First-principles data

NaS2TaO7 [Cmcm] / r2SCAN+D3(BJ) (remark: doubtful) / mean electron mass: 3.36 electron masses
Cu₂Te (copper telluride) [Cmcm, no. 63], +2% biaxial strain in the (010) plane, other dimensions held / HSE06+D3(BJ) / calculated band gap: 0.00 eV [measured: unstrained Cu2Te (phase not stated): optical gap = 1.08 eV]
Ir₂RhTe₈ (iridium rhodium telluride) [P1̄, no. 2] / PET-OMAD-S (machine-learned potential) / lowest optical phonon at the zone centre (negative if imaginary): 66.01 cm⁻¹
LiBrF6 [R-3m] / PET-MAD-S 1.6 (machine-learned potential) / elastic constant C11: 8.02 GPa / elastic constant C12: 9.48 GPa / elastic constant C13: 11.91 GPa / elastic constant C33: 73.12 GPa / elastic constant C44: 7.36 GPa
intermetallic CoNi₃Cu₂ [P3̄m1, no. 164] / PET-OMat-S (machine-learned potential) / bulk modulus: 177 GPa
intermetallic SrGa₂ [P6/mmm, no. 191], +3% uniaxial strain along [1-100] / r2SCAN (remark: doubtful) / energy relative to the unstrained cell: 8.083 meV/atom
La₄O₃ (lanthanum oxide) [I4/mmm, no. 139] / MN15-L / calculated band gap: 0.00 eV
Li₃PSSe₃ [Cm, no. 8] / PET-OMAD-S (machine-learned potential) / bulk modulus: 30 GPa